Simulation summary

Within N12, a (110)-oriented surface of Pd3Ti5 (P4/mmm, no. 123) (film thickness 4.1 Å) is found to have a calculated energy gap of 0.00 eV.
Within HISS, a neutral Zn vacancy (VZn) in Ga4Zn4Y3 (C2/m, no. 12) (33-atom simulation cell) is found to have a N(E) within ~0.4 eV of E_F of 0.267 states/eV per atom.
Within HSE12, Ru replacing Ir (RuIr) in Ir2TaTi5 (P-4m2, no. 115) (substituted fraction x = 1/8) is found to have a N(E) within ~0.4 eV of E_F of 0.581 states/eV per atom.
Sn replacing In (SnIn) in InZnAg5 (P4/mmm, no. 123) (substituted fraction x = 1/4) was studied in r2SCAN+rVV10, where its N(E) within ~0.4 eV of E_F equals 0.326 states/eV per atom.